Simulation summary

compound	space group	system	functional	remark	result
ZnCd3Al4As4O4	P1	-	BLYP	-	m_h* (harmonic average over directions) 0.602 mₑ
Sr3Ag2Cd2P4	P-3m1	-	r²SCAN	-	m_h* (harmonic average over directions) 0.138 mₑ; isotropic shear modulus μ (Hill approximation) 38.35 GPa; VRH-averaged elastic modulus E 95.03 GPa; elastic stiffness c11 131.3 GPa; elastic stiffness c12 43.05 GPa
Li2CdSiSe2Te2	Fmm2	-	PBEsol	doubtful	m_h* (harmonic average over directions) 0.667 mₑ
KAlGeO4	I-4	-	SOGGA11	-	m_h* (harmonic average over directions) 3.139 mₑ
Ca4SbCl5	Immm	-	optB86b-vdW	-	m_h* (harmonic average over directions) 0.515 mₑ
InAl2P2As	P3m1	-	PBEsol	-	m_h* (harmonic average over directions) 0.246 mₑ; isotropic shear modulus μ (Hill approximation) 38.24 GPa; VRH-averaged elastic modulus E 98.01 GPa; elastic stiffness c11 133.2 GPa; elastic stiffness c12 49.46 GPa
AlIn2B2As5	Cm	-	PBEsol	doubtful: the gap is so narrow that the bands may be inverted	m_h* (harmonic average over directions) 0.075 mₑ
Ag3TiF7	Cm	-	r²SCAN	doubtful	m_h* (harmonic average over directions) 5.604 mₑ
Rb2TlInTe2	Pm	-	LDA	-	m_h* (harmonic average over directions) 0.706 mₑ
LiHfNO	P-6m2	-	r²SCAN	-	m_h* (harmonic average over directions) 1.212 mₑ
Ba2InBiO6	R-3	-	WC	-	m_h* (harmonic average over directions) 1.785 mₑ
SrAl2C2	P-3m1	-	PBEsol	-	m_h* (harmonic average over directions) 0.446 mₑ; isotropic shear modulus μ (Hill approximation) 105.3 GPa; VRH-averaged elastic modulus E 245.1 GPa; elastic stiffness c11 270.2 GPa; elastic stiffness c12 51.37 GPa
AgSO3 (silver dithionate)	P2_1/m	-	LDA	-	m_h* (harmonic average over directions) 1.516 mₑ
ordered Li3Sb0.5As0.5	P4/nmm	2/2 superlattice	r²SCAN	-	m_h* (harmonic average over directions) 0.339 mₑ
Lu2B2O4SeS	Cm	-	AK13	doubtful	m_h* (harmonic average over directions) 1.101 mₑ
Ca3SbBrCl2	P4/mmm	-	WC	-	m_h* (harmonic average over directions) 0.332 mₑ